amorphous SiO2 with 4.1 OH per nm², reaction O-H* + HfCp(OMe)3 → O-Hf(C5H5)(OMe)2* + MeOH (HfCp(OMe)3 = (cyclopentadienyl)trimethoxohafnium) at a full inhibitor layer of (dimethylamino)trimethylsilane (bound by SiMe3(NMe2) + H* → SiC3H9* + C2H7N; 2.8 per nm²), 1.45 nm² cell, gas at 10 Pa by transition-state theory on optB88-vdW//r²SCAN+rVV10 (remark: not checked against measurements; one patch of a glass that a learned potential made; the slab has a lower form; with estimated vibrations) → log10(net TOF / s⁻¹) at 150 °C, without competing reactions -13.2, log10(net TOF / s⁻¹) at 250 °C, without competing reactions -12.1, log10(net TOF / s⁻¹) at 350 °C, without competing reactions -11.3
clean W(110) surface, reaction Si(OH)(OtBu)3 → C12H27O4Si* + H* (by C-H scission; Si(OH)(OtBu)3 = tris(tert-butoxy)(hydroxy)silane), 1.13 nm² cell, gas at 10 Pa by transition-state theory on optB88-vdW//r²SCAN+rVV10 (remark: r2SCAN+rVV10 missed its lab check on sticking probabilities; assumes that the H is carried off; crowded by its periodic images; the adsorbed molecule has a nearly broken bond; with estimated vibrations) → log10(net TOF / s⁻¹) at 150 °C, without competing reactions 4.2, log10(net TOF / s⁻¹) at 250 °C, without competing reactions 4.2, log10(net TOF / s⁻¹) at 350 °C, without competing reactions 4.1, log10(net TOF / s⁻¹) at 450 °C, without competing reactions 3.8
amorphous HfO2 with 6.7 OH/nm², reaction O-H* + HfCp2Me2 → O-Hf(C5H5)2Me* + CH4 (HfCp2Me2 = bis(cyclopentadienyl)dimethylhafnium) at a full inhibitor layer of aniline (bound by aniline + OH* → C6H6N* + H2O; 4.2 per nm²), 1.19 nm² cell, gas at 10 Pa by transition-state theory on optB88-vdW//r²SCAN+rVV10 (remark: not checked against measurements; from a constrained structure, not a true saddle; one patch of a glass that a learned potential made; the final products' energy is unknown; with estimated vibrations) → log10(net TOF / s⁻¹) at 150 °C, without competing reactions -64.2, log10(net TOF / s⁻¹) at 250 °C, without competing reactions -52.4, log10(net TOF / s⁻¹) at 350 °C, without competing reactions -44.4
amorphous Si3N4 with 4.3 NH2 and 4.3 NH per 100 Å² of surface, reaction Hf(NEtMe)4 → HfC12H32N4* (in which the surface's N-Si bond parts; Hf(NEtMe)4 = tetrakis(ethylmethylamido)hafnium), 2.33 nm² cell, gas at 10 Pa by transition-state theory on ωB97M-V//r²SCAN+rVV10 (remark: r2SCAN+rVV10 missed its lab check on sticking probabilities; its edge-sharing tetrahedra may be unusually reactive; one patch of a glass that a learned potential made; other bonds change too; the slab has a lower form; with estimated vibrations) → log10(net TOF / s⁻¹) at 150 °C, without competing reactions -6.0, log10(net TOF / s⁻¹) at 250 °C, without competing reactions -5.8, log10(net TOF / s⁻¹) at 350 °C, without competing reactions -5.7, log10(net TOF / s⁻¹) at 450 °C, without competing reactions -5.5
clean Ru(0001) surface, reaction HfCp(NMe2)3 → C11H22HfN3* + H* (by C-H scission; HfCp(NMe2)3 = (cyclopentadienyl)tris(dimethylamido)hafnium) at a full inhibitor layer of pivalic acid (bound by tBuCOOH → C5H9O2* + ½ H2; 3.8 per nm²), 1.57 nm² cell, gas at 10 Pa by transition-state theory on rev-vdW-DF2//r²SCAN+rVV10 (remark: not checked against measurements; a product has no bond to the surface, and might desorb; assumes that the H is carried off; with estimated vibrations) → log10(net TOF / s⁻¹) at 150 °C, without competing reactions -25.8, log10(net TOF / s⁻¹) at 250 °C, without competing reactions -22.2, log10(net TOF / s⁻¹) at 350 °C, without competing reactions -19.7
bare Mo(110), reaction CH3S* + H2 → MeSH + H* at a full inhibitor layer of methanethiol (bound by MeSH → CH3S* + ½ H2; 7.8 per nm²), 1.54 nm² cell, gas at 10 Pa by transition-state theory on optB88-vdW//r²SCAN+rVV10 (remark: r2SCAN+rVV10 missed its lab check on layers' densities and losses; the loss may only thin the layer) → log10(net TOF / s⁻¹) at 150 °C, without competing reactions -10.4, log10(net TOF / s⁻¹) at 250 °C, without competing reactions -8.0, log10(net TOF / s⁻¹) at 350 °C, without competing reactions -6.4, log10(net TOF / s⁻¹) at 450 °C, without competing reactions -5.2
amorphous Al2O3 with 7.2 OH/nm², reaction [C6H6N]* + WF6 → F* + [C6H6N]WF5 at a full inhibitor layer of aniline (bound by aniline + OH* → C6H6N* + H2O; 4.5 per nm²), 1.11 nm² cell, gas at 10 Pa by transition-state theory on HSE06-D3(BJ)//r²SCAN+rVV10 (remark: not checked against measurements; from a constrained structure, not a true saddle; one patch of a glass that a learned potential made; the slab has a lower form; the top may be a constrained point on the way into the layer; with estimated vibrations) → log10(net TOF / s⁻¹) at 250 °C, without competing reactions -15.6, log10(net TOF / s⁻¹) at 400 °C, without competing reactions -12.3, log10(net TOF / s⁻¹) at 550 °C, without competing reactions -10.1
clean Cu(111) surface, reaction Hf(NMe2)4 → Hf(NMe2)3* + NMe2* (Hf(NMe2)4 = tetrakis(dimethylamido)hafnium) at a full inhibitor layer of 1-hexyne (bound by BuCCH → C6H9* + ½ H2; 6.1 per nm²), less one molecule per cell,, 1.48 nm² cell, gas at 10 Pa by transition-state theory on r²SCAN+rVV10 (remark: not checked against measurements; a surface atom is drawn up, over an unknown barrier; from a constrained structure, not a true saddle; its electronic state is in doubt; the final products' energy is unknown; the inhibitors move aside, over an unknown barrier; with estimated vibrations) → log10(net TOF / s⁻¹) at 150 °C, without competing reactions -50.0, log10(net TOF / s⁻¹) at 250 °C, without competing reactions -41.5, log10(net TOF / s⁻¹) at 350 °C, without competing reactions -35.7
bare TiN(100) surface, reaction [CH3O]* + Hf(NMe2)4 → NMe2* + [CH3O]Hf(NMe2)3 (Hf(NMe2)4 = tetrakis(dimethylamido)hafnium) at a full inhibitor layer of trimethoxy(propyl)silane (bound by Si(nPr)(OMe)3 → SiC5H13O2* + CH3O*; 1.7 per nm²), less one molecule per cell,, 1.78 nm² cell, gas at 10 Pa by transition-state theory on r²SCAN+rVV10 (remark: not checked against measurements; from a constrained structure, not a true saddle; in the adsorbed product the ligand only bridges to the surface; its electronic state is in doubt; the constraint may raise the top; the products lie above the transition state; with estimated vibrations) → log10(net TOF / s⁻¹) at 150 °C, without competing reactions 1.8, log10(net TOF / s⁻¹) at 250 °C, without competing reactions 0.1, log10(net TOF / s⁻¹) at 350 °C, without competing reactions -1.1